Calculated properties

Compound & System & Theory & Remark & Result \\
\hline
α-cristobalite SiO2(101) surface with a single-silanol density of 4.9 nm⁻² & reaction O-VO(OiPr)2* + H2O → O-V(OH)2(OiPr)2* (addition across a double bond; following O-H* + VO(OiPr)3 → O-VO(OiPr)2* + iPrOH; the grafted V is bonded to one O of the surface), surface cell area 1.63 nm² & transition-state theory on ωB97M-V//r²SCAN+rVV10 & not checked against measurements; a higher saddle may lie on the way & base-10 logarithm of the per-site rate (s⁻¹, per free site) of barrier crossing from the gas at 1 Torr and 100 °C -8.4; base-10 logarithm of the per-site rate (s⁻¹, per free site) of barrier crossing from the gas at 1 Torr and 200 °C -6.5; base-10 logarithm of the per-site rate (s⁻¹, per free site) of barrier crossing from the gas at 1 Torr and 300 °C -5.2; base-10 logarithm of the per-site rate (s⁻¹, per free site) of barrier crossing from the gas at 1 Torr and 400 °C -4.3; log₁₀ of the first-order rate constant for reaction from the adsorbed state, in s⁻¹, at 100 °C -5.8; log₁₀ of the first-order rate constant for reaction from the adsorbed state, in s⁻¹, at 200 °C -2.1 \\
(2×1)-reconstructed Ge(100) surface with each dimer atom capped by a single H & etch step (*Ge)2(*GeH)Ge(CH3) + HCl(g) → (*Ge)2GeCl(CH3) + *GeH2 (HCl breaking the Ge-Ge dimer bond), 1.28 nm² supercell & transition-state theory on RPBE//r²SCAN+rVV10 & r2SCAN+rVV10 missed its lab check on barriers & log10 reaction rate (s⁻¹ per free site, from gas, 1 Torr, 25 °C) -21.9; log10 reaction rate (s⁻¹ per free site, from gas, 1 Torr, 250 °C) -11.1; log10 reaction rate (s⁻¹ per free site, from gas, 1 Torr, 600 °C) -5.2 \\
H-covered Si(001)-2×1 & reaction GeH3SiH3(g) + H* → SiH3* + GeH4(g) (exchange with a surface group; the molecule's Si atom gives one of its own H atoms to the leaving group, and takes the surface's) at a surface Ge atom next to Si, 2.36 nm² cell & transition-state theory on r²SCAN+rVV10 & not checked against measurements & log10 reaction rate (s⁻¹ per free site, from the gas, 1 Torr, 400 °C) -9.8; log10 reaction rate (s⁻¹ per free site, from the gas, 1 Torr, 600 °C) -6.9; log10 reaction rate (s⁻¹ per free site, from the gas, 1 Torr, 800 °C) -5.0; log10 reaction rate (s⁻¹ per free site, from the gas, 1 Torr, 1000 °C) -3.7; log10 of the first-order rate constant in s⁻¹ for barrier crossing from the adsorbed state at 400 °C -1.3; log10 of the first-order rate constant in s⁻¹ for barrier crossing from the adsorbed state at 600 °C 2.1 \\
otherwise clean GaN(11-20) & reaction H2(g) + C2H5* → H* + C2H6(g) (exchange with a surface group; the molecule's H atom bonds to the surface group's C atom, and the rest of the molecule stays on the surface) at a surface Ga atom, a neighbouring N bears H, 1.14 nm² cell & transition-state theory on rev-vdW-DF2//r²SCAN+rVV10 & not checked against measurements & base-10 logarithm of the per-site rate (s⁻¹, per free site) of barrier crossing from the gas at 1 Torr and 700 °C -1.8; base-10 logarithm of the per-site rate (s⁻¹, per free site) of barrier crossing from the gas at 1 Torr and 900 °C -0.9; base-10 logarithm of the per-site rate (s⁻¹, per free site) of barrier crossing from the gas at 1 Torr and 1100 °C -0.3 \\
Si(100)-(2×1), with one H on each dimer atom & etch step Br2(g) → Br (held as an anion, near the surface but with no covalent bond to it) + Br (on a further Si and a further Si), with the surface's Si-Si parted (the first reaction of Br2 near the Si-Si back bond of (*Si)2(*SiH)SiBr), 1.18 nm² cell & transition-state theory on RPBE//r²SCAN+rVV10 & r2SCAN+rVV10 missed its lab check on barriers; another bond may react more easily & log10 reaction rate (s⁻¹ per free site, from gas, 1 Torr, 25 °C) -10.0; log10 reaction rate (s⁻¹ per free site, from gas, 1 Torr, 250 °C) -5.0; log10 reaction rate (s⁻¹ per free site, from gas, 1 Torr, 600 °C) -2.2 \\
clean Ge(001)-2×1 & reaction GeH4(g) → GeH3* + H* (dissociative adsorption; GeH3 goes to the B atom and H to the Ge atom) at the two atoms of one dimer (bare Ge and bare B), 2.56 nm² cell & transition-state theory on rev-vdW-DF2//r²SCAN+rVV10 & r2SCAN+rVV10 missed its lab check on barriers; a barrierless path may exist; one fragment hasn't reached its own site; the saddle may be that of another motion & base-10 logarithm of the per-site rate (s⁻¹, per free site) of barrier crossing from the gas at 1 Torr and 300 °C 4.6; base-10 logarithm of the per-site rate (s⁻¹, per free site) of barrier crossing from the gas at 1 Torr and 400 °C 4.6; base-10 logarithm of the per-site rate (s⁻¹, per free site) of barrier crossing from the gas at 1 Torr and 500 °C 4.6; log₁₀ of the first-order rate constant for reaction from the adsorbed state, in s⁻¹, at 300 °C 11.3; log₁₀ of the first-order rate constant for reaction from the adsorbed state, in s⁻¹, at 400 °C 11.5; log₁₀ of the first-order rate constant for reaction from the adsorbed state, in s⁻¹, at 500 °C 11.7 \\
LaF3 surface with (0001) orientation & ligand transfer F* + SOCl2 → Cl* + SOFCl, which hands Cl to a top La atom (originally bonded to 9 F), surface unit cell of 1.33 nm² & transition-state theory on rev-vdW-DF2//r²SCAN+rVV10 & r2SCAN+rVV10 missed its lab check on barriers; a lower path may exist & log10 of the rate per empty site in s⁻¹ for gas-phase reactant at 1 Torr crossing the barrier at 150 °C -10.9; log10 of the rate per empty site in s⁻¹ for gas-phase reactant at 1 Torr crossing the barrier at 250 °C -8.6; log10 of the rate per empty site in s⁻¹ for gas-phase reactant at 1 Torr crossing the barrier at 350 °C -7.0; log10 of the first-order rate constant in s⁻¹ for reaction of the adsorbed reactant at 150 °C -5.4; log10 of the first-order rate constant in s⁻¹ for reaction of the adsorbed reactant at 250 °C -1.9; log10 of the first-order rate constant in s⁻¹ for reaction of the adsorbed reactant at 350 °C 0.5 \\
β-Si3N4(0001) slab with 6.0 NH2 and 6.0 NH surface sites per nm² & reaction N-H* + SiH2Me2 → N-SiHMe2* + H2 (first ligand exchange), 1.50 nm² surface cell & transition-state theory on rev-vdW-DF2//r²SCAN+rVV10 & r2SCAN+rVV10 missed its lab check on barriers & log10 reaction rate (s⁻¹ per free site, from the gas, 1 Torr, 100 °C) -14.3; log10 reaction rate (s⁻¹ per free site, from the gas, 1 Torr, 200 °C) -11.1; log10 reaction rate (s⁻¹ per free site, from the gas, 1 Torr, 300 °C) -9.0; log10 reaction rate (s⁻¹ per free site, from the gas, 1 Torr, 400 °C) -7.5; log10 of the first-order rate constant in s⁻¹ for barrier crossing from the adsorbed state at 100 °C -6.6; log10 of the first-order rate constant in s⁻¹ for barrier crossing from the adsorbed state at 200 °C -2.7 \\